Calculated properties

Calculations on orthorhombic Al<sub>3</sub>Sn<sub>3</sub>Zn<sub>6</sub>Zr<sub>4</sub> (space group Fmmm) with r2SCAN yield a theoretical density of 6.940 g/cc, an average distance from each atom to its closest neighbor of 2.884 angstrom, an a of 8.297 angstrom, a b-axis length of 8.320 angstrom, a c lattice constant of 16.56 angstrom and an average bond length from Al to its 12 closest atoms of 2.903 angstrom.

Calculations on CsBr2F (space group P4/mmm) with r²SCAN+rVV10 (remark: doubtful) yield a harmonic mean of the directional hole effective masses of 1.859 m0.